formula; space group; system; theory; remark; result
SnLi2N2; P-3m1, No. 164; neutral vacancy on the N sublattice (V_{N}); r2SCAN+rVV10; -; ΔM_tot per vacancy 1 μB
Ni2As; Cmc2_1, No. 36; (111) surface, non-spin-polarized; r²SCAN; -; E_surf 1.1 J/m2
Ta3PrO9; P2_1/m, No. 11; -; HSE; 4f levels left out; computed VBM–CBM gap 4.0 eV
Zr3O2; R-3c, No. 167; -; r2SCAN+rVV10; -; volume per atom 14 Å³ per atom
Mg16Sr3; P6_3/mmc, No. 194; -; r²SCAN; -; net magnetic moment μ 0.0 μ_B/atom
Ga3Ba12O4; Im-3, No. 204; -; r2SCAN+rVV10; -; net magnetic moment μ 0.0 μ_B/atom
AuCsTe; Pmma, No. 51; neutral vacancy on the Au sublattice (V_{Au}), Au-rich regime; r2SCAN+rVV10; -; ΔE_f 0.9 eV
Hf5O2N5; C2/m; -; r²SCAN; -; "density 11.88 g/cm^3; formation energy with respect to competing phases 57 meV per atom; E_coh 7.49 eV/atom; density of states at the Fermi level 0.08 per eV per atom"